ordered Hg$_{0.2}$Zn$_{0.8}$Te (R3m, No. 160) / LDA / average volume per atom 29.2 Å3/atom
B$_{5}$Bi$_{2}$As$_{2}$Sb (R3m, No. 160) / PBEsol / average volume per atom 17.0 Å3/atom